TASK on r2SCAN geometries gives MgZnO2 (Pmc21) with Ge replacing 12.5% of the Mg atoms, i.e. 2.6×10²¹ Ge atoms per cm³ (ordered alloy, periodically repeated neutral dopants, lattice constants fixed at the undoped r2SCAN values, no SOC) (remark: not checked against measurements; the host is distorted throughout the cell; the conduction band edge is ill-defined) a change in energy on doping of the lowest level arising from the conduction band edge splitting of -2.613 eV, a Bloch spectral weight of the lowest-lying level of the split CB edge of 25 %, a ΔE of the second-lowest split CBM level (doped minus undoped) of 0.682 eV and a CB-edge spectral weight in the 2nd-lowest split level of 67 %. r2SCAN+rVV10 gives the removal of one surface atom as SiH3(g) on (11-20) face of 4H-SiC, initially bare, after uptake of 29.8 H per square nanometre (1.07 nm² supercell) (remark: not checked against measurements; a rebuilt layer, which a real surface needn't reach; an upper bound) a lowest removal energy found among the sites, with any ligands supplied by the surface of 3.75 eV. r²SCAN predicts that W in Pm-3n (A15 structure, (011)[100] shear, all other stress components relaxed) has a stored elastic energy under 21% shear deformation of 225.0 meV/atom, a stored elastic energy under 24.5% shear deformation of 297.0 meV/atom, a stored elastic energy under 25.8% shear deformation of 325.1 meV/atom, a stored elastic energy under 28% shear deformation of 370.4 meV/atom and a stored elastic energy under 31.5% shear deformation of 441.5 meV/atom. TASK on r2SCAN geometries gives Si3Ge (space group P-4m2) in which Bi replaces 3.12% of the Ge atoms (3.8×10²⁰ cm⁻³) (ordered alloy, periodically repeated neutral dopants, lattice constants fixed at the undoped r2SCAN values, no SOC) (remark: the same calculation in HSE06 missed its lab check; the sampled k-points may miss some valleys) a m*_opt (electrons) of 0.415 m_e and a bare plasma energy of 1.12 eV. r2SCAN ΔSCF on r2SCAN+rVV10 geometries predicts that a Cl atom (in Cl3HMoO; bonded to Mo) of the adsorbed product of the step O-MoCl4* + H2O → O-MoCl3(OH)* + HCl (earlier: MoCl5 binds at O-H and loses Cl as HCl) on hydroxylated (-111) surface of monoclinic HfO2 with 2.3 terminal and 2.3 bridging OH groups per nm² (coverage 0.76 × 10¹⁴ cm⁻²) (remark: its lab check passed, but had no case like this; the product may have lower forms) has a Cl 2p3/2 core-level binding energy (CLBE, from the surface's pre-adsorption vacuum level, aligned to one measured peak) of 203.67 eV. B3LYP-D4/C-PCM with no outer waters gives [Hf(C7H4O3)(H2O)6]²⁺(aq) (square antiprismatic, singlet, ligand bound by 1 carboxyl O and 1 phenolic O; ligand, in any protonation state: salicylate) a highest harmonic frequency of 3813 cm⁻¹. RPBE gives Zn solute at the Σ9(114)[1-10] STGB in fcc Ir (one solute per 1.25 nm² of boundary area) (remark: only its sign in r2SCAN was checked against measurements; the parted cell's thin grains changed as it relaxed) a free-surface minus interface segregation energy per solute atom (Rice-Wang, negative = embrittling), with the most stable site on either fracture surface of -0.81 eV. HSE06 on r2SCAN geometries predicts that an O atom (bonded to 2 In, 1 Ga and 1 Zn; 2.52 Å from the defect) at an O vacancy holding one H (charge -1; as H on metal; the missing O was bonded to 1 In, 2 Ga and 1 Zn; nearest metals Zn at 1.9 Å, Ga at 1.9 Å, In at 2.5 Å, Ga at 2.9 Å and Ga at 3.1 Å) in InGaZnO4 in the amorphous state (remark: such values missed their lab check; a learned potential made the glass; it may ionize in a larger cell; metals trap two of the electrons, and in HSE06 such forms are almost never as stable as charge +1; includes a lasting rearrangement of the glass) has a nuclear quadrupole coupling constant C_Q of ¹⁷O of 5.42 MHz. PBEsol (partly with r2SCAN force constants) + T-matrix and Boltzmann transport predicts that a Zn-for-Ga substitution in α-Ga2O3 in R-3c (charge state +1, 2 unpaired electrons, free-carrier scattering neglected, defect concentration 1 × 10²⁰ cm⁻³) (remark: the same calculation in r2SCAN missed its lab check on dopants that give free carriers; the defect's scattering is probably a little low; leaves out scattering by the defect's spin or reorientation; the change in the bonds probably reaches beyond the atoms calculated; sensitive to a small gap between the defect's levels) has a 300 K lattice thermal conductivity k⊥c of 14.0 W m⁻¹ K⁻¹ and a lattice thermal conductivity along the c axis at 300 K of 14.3 W m⁻¹ K⁻¹. HSE gives H at an interstitial site next to a Mg-for-Al substitution in corundum (Al2O3) (total magnetization (μB): 0 for q = 0, 1 for q = -1, metastable minimum for q = 0) (remark: one charge is never the lowest (negative U); one vibration describes it poorly; from an extrapolated curve; such barriers missed their lab check, and real ones can be far lower) a classical e⁻ capture barrier (CCD curve crossing, q_initial = 0) of 0.66 eV and an Eb (Marcus), electron capture, q = 0 of 0.38 eV. RPBE on rescaled r2SCAN geometries predicts that a free-standing 1.03 nm thick (100) film of Os1 Si1 in Pm-3m (7 atomic planes thick, silicon outermost on each side) (remark: not checked against measurements) has an excess energy with respect to bulk at 0 K with diamond-cubic silicon as the reference for surplus atoms of 0.304 eV/atom and a surface energy per nominal area at 0 K (excess atoms referenced to diamond-cubic Si) of 1.93 J/m2. r2SCAN with a full core hole gives an O atom (neighbours Ga at 1.78 Å (which has 4 O), Ga at 1.80 Å (4 O); 3.77 Å from the defect) at an O vacancy (charge 0; the missing O was bonded to 1 In and 2 Ga; nearest metals Ga at 1.4 Å, Ga at 1.5 Å, In at 3.3 Å, In at 3.4 Å and Ga at 3.5 Å) in a-InGaZnO (In:Ga:Zn = 1:2:1) (remark: such values missed their lab check; a learned potential made the glass; includes a lasting rearrangement of the glass) an O K-edge absorption onset shift relative to the same atom without the defect of -0.61 eV and an O K-edge XAS centroid shift vs. the same atom in the defect-free structure of -0.05 eV. ωB97M-V//ωB97X-D3(BJ) gives the gas-phase dissociative ionization e⁻ + SbCl2(NEtMe) → SbCl2 + NEtMe⁺ (rearranged) + 2 e⁻ (remark: not checked against measurements) a thermochemical threshold Eth(0 K) of 7.54 eV. r2SCAN on HSE06 geometries predicts that a Mg-for-Ga substitution next to a Ca-for-Ga substitution in Ga1 N1 (charge 0, spin 1, about C1 symmetry, nucleus: Ca with 4 N at 2.19 to 2.27 Å, part of the defect, 2.23 Å from the atom with the most spin) (remark: the isotropic part lacks core polarization) has a ⁴³Ca Fermi-contact hyperfine constant of -9.34 MHz and an anisotropic ⁴³Ca hyperfine constant b (A∥ = a + 2b) of -2.86 MHz. HSE gives a Br-for-S substitution in ordered GeSe0.25S0.75 in P-1 (ordered alloy, Wyckoff position 2i, CN = 3 (Ge), d_avg = 2.44 Å, Δμ = 0 relative to the pure elements) (remark: not checked against measurements) a formation energy for EF in the middle of the band gap of 0.51 eV, an equilibrium charge state for a mid-gap Fermi level of 1 e, a formation energy at the VBM for charge state +1 of -0.30 eV and a formation energy at the VBM for charge state -1 of 2.58 eV. r2SCAN+rVV10 on rev-vdW-DF2 geometries gives an ordered monolayer of the alcohol C10H5F17O (R-OH → RO* + ½ H2, R = 1H,1H,2H,2H-perfluorodecyl) on bare RuAl(110) (2.66 molecules per nm², 1 per cell) (remark: this kind of calculation missed its lab check; r2SCAN+rVV10's magnetism here may be an artefact; such changes were mostly too negative) a ΔWF upon coating of 0.23 eV. r2SCAN ΔSCF gives a Cd vacancy defect in Cd1 Te1 (charge -2, atom: Te with 3 Cd at 2.78 Å, 2.6 Å from the defect) (remark: such values missed their lab check, which had only other elements) a Te 3d BE shift vs. pristine crystal of -0.97 eV, a Te 3d initial-state CLS vs. defect-free bulk of -0.97 eV and a final-state contribution to the Te 3d core-level shift relative to the perfect crystal of 0.00 eV. harmonic transition-state theory on rev-vdW-DF2 gives SiI2CH3* → CH3* + SiI2* on Si-terminated Mo5Si3(110) (remark: this method missed its lab check on barriers) a log10 of the forward rate coefficient in s⁻¹ at 200 °C of 0.0, a log10 of the forward rate coefficient in s⁻¹ at 300 °C of 2.2, a log10 of the forward rate coefficient in s⁻¹ at 400 °C of 3.8 and a 300 °C reverse rate constant per site at unit coverages, log10(k/s⁻¹) of 0.3. r²SCAN predicts that interstitial Cu at the P core of the Lomer edge dislocation in In1 P1 in F-43m (Burgers vector 1/2⟨110⟩, line along ⟨110⟩, glide plane (001), core structure: 5/7 ring, one defect per 16.7 Å of line) (remark: the crystal between the cell's cores is strongly sheared) has a distance between Cu and its closest neighboring atom at the core, charge +1 of 2.31 Å, a Löwdin charge on Cu at the dislocation core in charge state +1 of 0.81 e, a separation between the most favourable binding site and the centre of the dislocation core in charge state +1 of 13.9 Å and a ΔV/V (Voronoi) of its most favorable site in the clean core (q = +1) of 0.5 %. harmonic transition-state theory on RPBE//rev-vdW-DF2 predicts that the reaction Ru(CH2CHCHCH2)(PhEt)* → Ru(cyclo[C(CH2CH2)CHCHCHCHCH])(CH2CHCHCH2)* + H* on Ru(10-15) precovered with 1.2 PhEt per nm² (1.69 nm² cell, PhEt: ethylbenzene) (remark: the barrier may be too high, as the path starts above the reactants' lowest state; may be too fast, as any rise to the separated fragments isn't counted) has a log10 of the reactive uptake coefficient at 300 °C, excluding site blocking by the layer of -5.2. RPBE//rev-vdW-DF2 predicts that the reaction Co(iPr-dad)2* → Co(CH3CH(CH3)NCHCNCH(CH3)CH3)(iPr-dad)* + H* on Si-terminated CoSi2(111) precovered with 5.4 Cl per nm² (1.49 nm² cell, iPr-dad: 1,4-diisopropyl-1,4-diazabutadiene) (remark: the barrier may be too high, as the path starts above the reactants' lowest state) has a change in apparent activation energy relative to the clean surface, both measured from the gas phase of -0.14 eV. r2SCAN molecular dynamics gives the recoil ejection of MoO2 from the surface of monolayer of MoS2, then modified (S replaced by O: 2.9 per nm²) (kick along the outward normal to the group MoO2 as a whole with ligands that it shared with its neighbours, which has 4 Mo-S and 4 O-Mo bonds to the surface and whose Mo lies 1.66 Å below the highest atom, 1.40 nm² cell at 0 K) (remark: not checked against measurements) an outward E_kin of MoO2 after escape (estimate for 19.18 eV recoil) of 0.21 eV and an outward E_kin of MoO2 after escape (estimate for 24.18 eV recoil) of 6.08 eV. r2SCAN+rVV10 on rescaled rev-vdW-DF2 geometries predicts that a single Pd_Ti substitution 0.2 Å below the (100) surface of TiN (remark: the same calculation in rev-vdW-DF2 missed its lab check on pure metals) has a substitutional formation energy E_form (Pd supplied by solid palladium, Ti removed to solid titanium) of 4.72 eV and an E_seg (vs. equivalent site 4.2 Å deep, negative when this site is preferred) of -1.56 eV. RPBE//rev-vdW-DF2 predicts that Ti(C6H6)2 on Si-terminated C54 TiSi2(111) with a preadsorbed chlorine density of 8.8 × 10¹⁴ atoms/cm² (supercell area of 1.82 nm²) (remark: the same calculation in rev-vdW-DF2 missed its lab check on clean surfaces; the surface itself rearranges; an adsorbed state may be short-lived; the layer has a lower arrangement that the search missed; may include a further rebuilding of the surface) has an adsorption energy E_ads (negative = bound) of -0.13 eV. PBEsol ΔSCF on HSE06 geometries gives an added O atom (bonded to 1 H at 0.96 Å, 1 Ga at 1.84 Å and 1 Al at 1.96 Å; 0.7 Å into the amorphous Al2O3 from the interface at the Ga face (0001) of Al0.25Ga0.75N) at a Ga dangling bond (backed by three N) with added OH (charge 0; 0.3 Å into the amorphous Al2O3 from the interface at the Ga face (0001) of Al0.25Ga0.75N) in a stack of Al2O3-on-Al0.25Ga0.75N heterostructure with (0001) substrate orientation (remark: atoms' shifts narrowly missed their lab check; one small model of the interface; the glass has partly ordered) an O 1s binding energy shift relative to the average inside the defect-free amorphous Al2O3 of 0.93 eV, an O 1s initial-state shift with respect to the average binding energy in the interior of the amorphous Al2O3 without the defect of 0.78 eV and a final-state contribution to the O 1s core-level shift relative to the mean line inside defect-free amorphous Al2O3 of 0.15 eV. rev-vdW-DF2 gives an ordered monolayer of the phosphonic acid C6H7O3P (R-PO(OH)2 → RPO3H* + H*, R = phenyl, H* on a surface anion) on bare RuO2(110) surface (packing density 2.55 molecules/nm², 1 per supercell) (remark: not checked against measurements; r2SCAN+rVV10's magnetism here may be an artefact; without spin, though the layer may be magnetic) a ΔE_rxn per molecule (vs uncoated surface + gas, negative if favourable) of -3.79 eV and an area-normalized reaction energy with respect to the uncoated substrate and the vapor (negative values favorable) of -9.7 eV/nm². r2SCAN+rVV10 predicts that a regular Al-Sn bond near the interface of amorphous Al2O3 on SnO(001) (0.7 Å into the SnO from interface 1, total charge 0, reaction: Al-Sn + HF → Al-F + H-Sn) (remark: one path at one site in one model; may include a change elsewhere in the stack; more than one step, with one saddle converged; the end differs between HSE06 and r2SCAN; only H's modes are counted, with one too many at the saddle; not checked against measurements) has a ΔE_ZPE‡ (forward, H) of -0.118 eV, a ZPE correction to Ea,fwd with D in place of H of -0.083 eV, a ΔZPE‡_rev (H) of -0.026 eV, a ΔZPE of the reverse barrier with deuterium of -0.018 eV, a change in reaction energy due to zero-point energy, for hydrogen of -0.092 eV and a reaction ZPE change, products minus reactants, with D of -0.065 eV. HSE06 on r2SCAN geometries gives an O atom (bonded to 3 In at 2.11 to 2.19 Å) (the higher in coupling of 2 such) in amorphous In2O3 (defect-free, quenched sample 7) (remark: such values missed their lab check; a learned potential made the glass) a nuclear quadrupole coupling constant C_Q of ¹⁷O of 4.97 MHz. HSE06 on r2SCAN geometries gives In1 N1 in P63mc (WZ, (0001)[1-100] shear loading, other σij = 0) (remark: the same calculation in r2SCAN missed its lab check) a τ_ideal (est. at r2SCAN γ_peak) of 11.6 GPa. HSE predicts that a Ga-for-Zn substitution next to a Cu-for-Zn substitution in O1 Zn1 (charge +1, spin 1/2, about C1 symmetry, nucleus: Cu with 4 O at 1.91 to 2.20 Å, part of the defect and with the most spin) has a net spin within the atom's Voronoi cell of 0.792 electrons, a s-orbital spin population in the atom's PAW sphere of 0.006 electrons, a local p-channel spin population (PAW-sphere projection) of 0.009 electrons and an integrated d spin density inside the atomic PAW sphere of 0.765 electrons. r²SCAN gives interstitial O near the interface of amorphous Al2O3 on amorphous SiO2 (4.7 Å into the amorphous Al2O3 from interface 1, bonded to 2 Al + 1 O at charge +1, bonded to 3 Al at charge -2, Fermi level at the VBM of amorphous Al2O3, against O2 molecules) (remark: one site in one model; includes a wider rearrangement of the stack; the defect moves or rebonds away from this site; not converged with the cell's size; its depth differs with its charge; not checked against measurements) a formation energy for a defect charge of -2 of 2.32 eV. PBEsol on r2SCAN geometries predicts that an added Rh atom in a-HfAl2O5 (in charge state +1, mean value across supercells) (remark: not checked against measurements; a learned potential made the glass; may be too low, as a lower state was found; a lower path may be missing) has an activation barrier for moving 10 Å from the ground-state site of 2.27 eV.